According to r2SCAN+rVV10 with HSE06 band edges, cubic C(110) deposited on MgTe2(110), lattice match 2 has a valence-band offset (film minus the substrate) of -0.894 eV and a conduction-band offset (film minus the substrate) of 2.67 eV.
At the r2SCAN+rVV10 with HSE06 band edges level, BaMg2As2(0001) deposited on Pr2O2Te(103) (remark: 4f levels left out) shows a valence-band offset (film minus the substrate) of 0.294 eV and a conduction-band offset (film minus the substrate) of -0.379 eV.
According to r2SCAN+rVV10 with HSE06 band edges, RbTbSe2(0001) deposited on MnTe(0001), lattice match 2 (remark: 4f levels left out) has a valence-band offset (film minus the substrate) of 0.717 eV and a conduction-band offset (film minus the substrate) of 2.19 eV.
According to r2SCAN+rVV10 with HSE06 band edges, MgGeO3(110) deposited on SrMg2As2(0001) has a valence-band offset (film minus the substrate) of -4.09 eV and a conduction-band offset (film minus the substrate) of -1.36 eV.
According to r2SCAN+rVV10 with HSE06 band edges, LuN(100) deposited on AlInP2(100) [zincblende (110)] has a valence-band offset (film minus the substrate) of -0.268 eV and a conduction-band offset (film minus the substrate) of -1.39 eV.
At the r2SCAN+rVV10 with HSE06 band edges level, R-3 CaSnO3(10-14) on Fm-3m Li2Te(110), fit 2 shows a valence-band offset (film minus the substrate) of -3.04 eV and a conduction-band offset (film minus the substrate) of -1.15 eV.
At the r2SCAN+rVV10 with HSE06 band edges level, SrZn2As2(10-11) deposited on orthorhombic CsPbBr3(010) shows a valence-band offset (film minus the substrate) of 1.15 eV and a conduction-band offset (film minus the substrate) of 0.575 eV.
According to r2SCAN+rVV10 with HSE06 band edges, Ba4Sb2O(001) deposited on InAs(100) has a valence-band offset (film minus the substrate) of 0.123 eV and a conduction-band offset (film minus the substrate) of 0.789 eV.
According to r2SCAN+rVV10 with HSE06 band edges, GdAlO3(100) deposited on CsS(101) (remark: 4f levels left out) has a valence-band offset (film minus the substrate) of -1.37 eV and a conduction-band offset (film minus the substrate) of 2.76 eV.
At the r2SCAN+rVV10 with HSE06 band edges level, AlAsO4(0001) deposited on LaBO3(100) shows a valence-band offset (film minus the substrate) of -1.19 eV and a conduction-band offset (film minus the substrate) of -1.69 eV.
At the r2SCAN+rVV10 with HSE06 band edges level, P63/mmc SrAgP(0001) on P-3m1 HfSe2(0001) shows a valence-band offset (film minus the substrate) of 0.896 eV and a conduction-band offset (film minus the substrate) of 0.840 eV.
According to r2SCAN+rVV10 with HSE06 band edges, cubic HfO2(111) deposited on InSb(111)A has a valence-band offset (film minus the substrate) of -4.16 eV and a conduction-band offset (film minus the substrate) of 1.18 eV.